HSE06 predicts that WS2 (2H, freestanding monolayer, 2% biaxial tension) with Cl in place of one S atom (remark: depends on the cell's size; not checked against measurements) has a charge-neutral formation energy with respect to Cl2 gas and α-sulfur of 1.74 eV.
r2SCAN+rVV10 predicts that As-for-S substitution in a freestanding 2H-phase MoS2 monolayer (remark: a lower bound, as the guest's own compounds aren't counted; not checked against measurements) has a Mo-rich formation energy for charge state q = 0, with arsenic supplied from solid As of 0.87 eV and a S-rich formation energy for charge state q = 0, with arsenic supplied from solid As of 2.25 eV.